Crystal	Symmetry	Method	Remark	Calculated band gap [eV]
Ag8Ta7TeF48	Amm2	hybrid DFT (HSE06)	-	1.47
Sc$_2$Sn$_3$Cl$_{12}$	#6	hybrid DFT (HSE06)	-	3.79
NbTcO$_6$	#113	hybrid DFT (HSE06)	-	2.57
Cs₃RbLi₃Te₃	No. 129	hybrid DFT (HSE06)	-	0.00
Li$_2$TbYTe$_4$	#10	DD-r²SCANH	4f levels left out	1.29
Tm3Ni6Cu2	Im-3m	DFT (r2SCAN)	4f levels left out	0.00
La$_3$CmW$_6$O$_{24}$	#1	hybrid DFT (HSE06)	-	5.18
MnIn14GeTe8Se16	Cm	hybrid DFT (HSE06)	-	1.83
layered hexagonal MgMoN$_2$	-	hybrid DFT (HSE06)	-	1.52
Cd$_3$ZnTe$_4$	#186	HSE06 with spin-orbit coupling	-	1.43
Mo₄AuN₂	No. 194	DFT (r2SCAN)	-	0.00
LuBi$_3$O$_6$	#121	hybrid DFT (HSE06)	-	3.37
MgHfZr4N6	P-3m1	DFT (r2SCAN)	-	0.00
LiSm$_2$SbO$_6$	#14	hybrid DFT (HSE06)	4f levels left out	6.05
Li$_2$Sr$_2$Sn$_2$Te$_5$	#164	evGW0	-	1.47
CsAgSiTe3	C2/m	G0W0 with spin-orbit coupling	-	2.04